First-principles data

Compound; Space group; Method; Tc within anisotropic Migdal-Eliashberg theory (SOC included) [K]
AuPbBi; F-43m; anisotropic Eliashberg theory in PBEsol, with spin-orbit coupling; 1.1
LiPb3; Pm-3m; anisotropic Eliashberg theory in PBEsol, with spin-orbit coupling; 5.9
BaPb; Cmcm; anisotropic Eliashberg theory in PBEsol, with spin-orbit coupling; 0.0
Li2TlIn; Fm-3m; anisotropic Eliashberg theory in PBEsol, with spin-orbit coupling; 2.7